Calculated properties

## D022 WNi3
DFT-r2SCAN results
average volume per atom: 11.6 Å³/atom

## RbLi2SbBr6 (space group R-3)
DFT-r2SCAN results
ΔH_f: -1.48 eV/atom

## TiNb2Si2C5 (space group R3m)
DFT-HSE06 results
ΔH_f: 0.00 eV/atom

## TiMoCN (space group I-4m2, tetragonal)
DFT-PBEsol results
remark: without LO-TO splitting
ω_max(Γ): 597 cm^-1

## CaNb2Ir2 (space group I4/mmm, tetragonal)
DFT-PBEsol results
average volume per atom: 20.2 Å³/atom

## 2H-MoTe2 (space group P63/mmc), +0.75% uniaxial strain along [1-100]
HSE12s results
calculated E_gap: 1.00 eV
expt.: unstrained MoTe2 (P63/mmc): band gap 1.0 eV (indirect, bulk)

## YSc4GaN6 (space group Pmmm, orthorhombic)
DFT-r2SCAN results
hole effective mass (harmonic mean over directions): 0.370 m₀

## TiAgCu (space group I4mm, tetragonal), constrained to the ZrAgCu lattice
SevenNet-l3i5 (machine-learned potential) results
remark: without LO-TO splitting
ω_max(Γ): 178 cm^-1

## RbCdPO4 (space group I-4)
r2SCAN0 results
calculated direct gap E_g,dir: 6.220 eV

## ordered SnS1.75Se0.25 (space group Cm, monoclinic)
r2SCAN+D3(BJ) results
calculated E_gap: 1.30 eV

## cubic barium fluoride (space group Fm-3m, cubic), initial structure: fluorite
LAK results
remark: doubtful: it includes the strain energy of another functional's geometry
ΔH_f: -4.29 eV/atom
expt.: formation enthalpy -4.147 eV/atom (single crystal, 298 K)

## half-Heusler ScNiSb (space group F-43m, cubic)
WC results
average volume per atom: 18.4 Å³/atom

## SrCaPb2TeSeS2 (space group Pm, monoclinic)
DFT (LDA) results
remark: doubtful: it includes the strain energy of another functional's geometry
ΔH_f: -1.25 eV/atom

## CaLaCu (space group Cmcm), on the lattice of CaLaNi
DFT-r2SCAN results
lowest q = 0 optical phonon frequency ν_opt (minus sign if imaginary): 40.11 cm^-1

## Ba2ZrTaO6 (space group P4/mmm, tetragonal)
MACE-MPA-0 (machine-learned potential) results
remark: without LO-TO splitting
ω_max(Γ): 562 cm^-1

## Mg6NPSb2 (space group Fm-3m, cubic)
GAM results
average volume per atom: 19.8 Å³/atom

## CaCu3B2 (space group P6/mmm)
DFT-PBEsol results
ρλ figure of merit for c-axis transport: 7.537 10⁻¹⁶ Ω m²

## CuAlSnTe4 (space group I-4)
AM05 results
average volume per atom: 30.9 Å³/atom

## PbSiGe2 (space group C2/m, monoclinic), constrained to the SnSiGe2 lattice
DFT-PBEsol results
lowest q = 0 optical phonon frequency ν_opt (minus sign if imaginary): 23.21 cm^-1

## Li2TlAlSe2S2 (space group C2, monoclinic)
r2SCAN+rVV10 results
average volume per atom: 22.8 Å³/atom

## stannite copper zinc germanium selenide
vdW-DF-cx results
near-Fermi-level density of states (DOS, window half-width ≈ 0.4 eV): 0.120 states/eV per atom

## Ti4Ru (space group I4/m, tetragonal)
AM05 results
near-Fermi-level density of states (DOS, window half-width ≈ 0.2 eV): 1.371 states/eV per atom

## Sc2SbTe (space group R-3m, rhombohedral), constrained to the Sc2SbSe lattice
DFT-r2SCAN results
remark: without LO-TO splitting
ω_max(Γ): 261 cm^-1

## GaAl4BN6 (space group Cm, monoclinic)
PET-MAD-S 1.6 (machine-learned potential) results
lowest q = 0 optical phonon frequency ν_opt (minus sign if imaginary): -246.6 cm^-1

## KGeTaO5 (space group C2/c)
DFT-r2SCAN results
mean distance between the potassium site and the 7 closest atoms: 2.655 Å

## InAgSn8 (space group C222), on the lattice of AgAuSn8
DFT-HSE06 results
calculated E_gap: 0.00 eV

## Zn2Cd2SSe2Te (space group Cm)
SevenNet-0 (machine-learned potential) results
G_H: 14.71 GPa
modulus of elasticity (Hill average): 40.00 GPa
Γ-point frequency of the computational cell's topmost phonon branch: 243.5 cm^-1
energy relative to the composition-weighted average of Zn4SSe2Te and Cd4SSe2Te in their Cm forms: 11.57 meV per atom
Poisson's ratio (Voigt–Reuss–Hill average): 0.359
polycrystalline P-wave velocity: 3.597 km/s

## Cs2AgCl (space group Cmcm)
DFT-r2SCAN results
average volume per atom: 44.7 Å³/atom

## GeIBr2 (space group C2/m, monoclinic)
rVV10 results
hole effective mass (harmonic mean over directions): 2.127 m₀
G_H: 3.72 GPa
modulus of elasticity (Hill average): 9.99 GPa
Poisson's ratio (Voigt–Reuss–Hill average): 0.342

## AgPbSeF (space group P4/nmm), -1% biaxial strain in the (001) plane
DFT-r2SCAN results
elastic strain energy: 1.118 meV per atom
average of the two in-plane principal stresses (tension taken as positive): -0.899 GPa

## TaMo5 (space group P2/m, monoclinic), uniaxially strained by +2% along [100], zero transverse strain
EAM (force field) results
elastic strain energy: 7.871 meV per atom
σ_uniaxial (tensile > 0): 7.775 GPa

## AsP3O4F4 (space group P1)
rVV10 results
average volume per atom: 16.0 Å³/atom